First-principles data

ordered Cd0.4Zn0.6Te [I-4m2] by GAM => atomic volume 34 Å³ per atom
MoRh2Zn [I4/mmm], on the lattice of TaRh2Zn by WC => average DOS within approximately ±0.2 eV of the Fermi level 0.988 states/eV per atom, avg. Fermi velocity vF 2.774 10⁵ m/s
Sr2MnZnO2S2 [Cm] by LDA+U => net spin moment 0.0 μB per atom
Sn2CdPbSe4 [P2/m], -1.5% uniaxial deformation along [100] by HISS => atomic volume 26 Å³ per atom